Formula; Symmetry; Case; Theory; Remark; Calculated band gap [eV]; experimental value
BiCO3; R3m, No. 160; -; rev-vdW-DF2; -; 1.92; -
Sr4Bi3PaO12; P-1, No. 2; -; hybrid DFT (HSE06); -; 1.10; -
Ag2AuTaS4; Pmn21, No. 31; -; hybrid DFT (HSE06); -; 1.72; -
Cs2HgZn2GeTe6; C2/c, No. 15; -; hybrid DFT (HSE06); -; 1.28; -
K2Nb2MoSi6N12; P-62m, No. 189; -; DFT (r2SCAN); -; 0.36; -
ThZr3O8; P-42m, No. 111; -; G0W0 with spin-orbit coupling; -; 5.43; -
CdInGeAsSeBr2; P3m1; -; r2SCANh; -; 1.48; -
LiDy2VO6; Pm, No. 6; -; hybrid DFT (HSE06); 4f levels left out; 2.42; -
Ca2PtH2; P-3m1, No. 164; -; hybrid DFT (HSE06); -; 0.89; -
Ca2Ti3O8; C2/m; -; hybrid DFT (HSE06); -; 4.48; -
BiBO3; R-3c, No. 167; -; hybrid DFT (HSE06); -; 3.72; -
Be6Al6C3Se5S4; P-4m2, No. 115; -; hybrid DFT (HSE06); -; 1.99; -
CaFe2O4-type CaGa2O4; -; -; DFT (r2SCAN); -; 3.99; -
PbSc2O4; Pnma, No. 62; -; r2SCANh; -; 3.60; -
Ag2HgTiS4; Pmn21, No. 31; -; hybrid DFT (HSE06); -; 1.91; -
InS; Pbca, No. 61; -; r2SCAN+rVV10; -; 1.96; InS (β, orthorhombic, Pnnm): band gap 2.07 eV (indirect)
TeSeO4; C2, No. 5; -; hybrid DFT (HSE06); -; 4.34; -
AlSnGeSb; R3m, No. 160; -; hybrid DFT (HSE06); -; 0.71; -
HfAl4C4; P-3m1, No. 164; -; hybrid DFT (HSE06); -; 0.45; -
BeSc2TiO6; Pnma, No. 62; -; hybrid DFT (HSE06); -; 5.10; -
alpha-HgI2; P42/nmc, No. 137; start: r²SCAN; GW (G₀W₀@r2SCAN); -; 2.48; band gap 2.1 eV (red tetragonal, 300 K)
TiCu3; Pmmn, No. 59; -; DFT (r2SCAN); -; 0.00; -
Cs8Hf5O2H2F30; P-1; -; hybrid DFT (HSE06); -; 6.89; -
Mg2PbBi2; P-3m1, No. 164; -; r2SCAN+rVV10; without spin-orbit coupling; 0.61; -